Calculated properties

formula	case	theory	largest Cl-Mo-N angle [degrees]
gaseous MoCl5(hmds)	name: (bis(trimethylsilyl)amido)pentachloromolybdenum	ωB97X-D3(BJ)	149